DFT results

| formula | symmetry | case | theory | remark | result |
|---|---|---|---|---|---|
| EuRu2P2 | I4/mmm | Ru-site Os, 1 out of 10 | r2SCAN meta-GGA | doubtful: it relaxed to a cell whose proportions differ from the given one's by over 8% | electronic DOS in a window of about ±0.4 eV centered on the Fermi energy 0.942 states/eV per atom; spin polarization near EF 67.16 %; net spin magnetic moment per cell 34.25 Bohr magnetons; maximum spin magnetic moment on a single atom 6.847 Bohr magnetons |
| Mo4Cr | I4/m | neutral missing Mo atom, supercell size: 25 atoms | HSE06 hybrid DFT | - | electronic DOS in a window of about ±0.4 eV centered on the Fermi energy 0.500 states/eV per atom |
| Sr2AuZn4Al3 | P-4m2 | - | sX-LDA | - | electronic DOS in a window of about ±0.4 eV centered on the Fermi energy 0.400 states/eV per atom |
| Ca2MgPt4Sn3 | P-4m2 | neutral Sn-on-Ca antisite, 30-atom cell | HSE06 hybrid DFT | - | electronic DOS in a window of about ±0.4 eV centered on the Fermi energy 0.413 states/eV per atom |
| Mg2Ir5B2As | P4/mbm | neutral As-on-Mg antisite defect, supercell size: 40 atoms | r2SCAN meta-GGA | - | electronic DOS in a window of about ±0.4 eV centered on the Fermi energy 0.272 states/eV per atom |
| LaZrTaN3 | P21/m | - | WC | - | electronic DOS in a window of about ±0.4 eV centered on the Fermi energy 0.326 states/eV per atom |
| Ti3WGeSi7 | P2 | neutral Ge-on-Si antisite defect (site 7 of 7), supercell size: 36 atoms | r²SCAN+SOC | - | electronic DOS in a window of about ±0.4 eV centered on the Fermi energy 0.290 states/eV per atom |
| W2RuCuAl4 | Pmm2 | neutral missing Cu atom, supercell size: 32 atoms | WC | - | electronic DOS in a window of about ±0.4 eV centered on the Fermi energy 0.554 states/eV per atom |
| BaLaPt8B2 | P6/mmm | neutral B vacancy, 36-atom cell | r2SCAN meta-GGA | - | electronic DOS in a window of about ±0.4 eV centered on the Fermi energy 0.487 states/eV per atom |
| lanthanum vanadite (LaVO3) | R-3c | La-site Zr, 1 out of 6 | WC | not the ground state | electronic DOS in a window of about ±0.4 eV centered on the Fermi energy 0.428 states/eV per atom; spin polarization near EF 91.99 %; net spin magnetic moment per cell 13 Bohr magnetons; maximum spin magnetic moment on a single atom 2.032 Bohr magnetons |
| Ta2W2SSe7 | P3m1 | neutral Ta vacancy (site 2 of 2), 48-atom cell | r²SCAN+D3(BJ) | - | electronic DOS in a window of about ±0.4 eV centered on the Fermi energy 0.299 states/eV per atom |
| Au3Zn | P-6m2 | Zn-site Ag, 1 out of 9 | DFT (PBEsol) | doubtful | electronic DOS in a window of about ±0.4 eV centered on the Fermi energy 0.382 states/eV per atom |
| Nb3B2 | P4/mbm | - | r²SCAN+SOC | - | electronic DOS in a window of about ±0.4 eV centered on the Fermi energy 0.293 states/eV per atom |
| ordered Hf0.8Zr0.2S1.6Te0.4 | P3m1 | S-site As (site 2 of 8), 1 out of 24 | HSE06+D3(BJ) | - | electronic DOS in a window of about ±0.4 eV centered on the Fermi energy 0.140 states/eV per atom |
| CuNiIrS4 | Imma | Co substituting for Ni, 1 in 4 | DFT (PBEsol) | - | electronic DOS in a window of about ±0.4 eV centered on the Fermi energy 0.515 states/eV per atom |
| Ta3W5 | Im-3m | neutral interstitial N, supercell size: 32 atoms | HISS | - | electronic DOS in a window of about ±0.4 eV centered on the Fermi energy 0.376 states/eV per atom |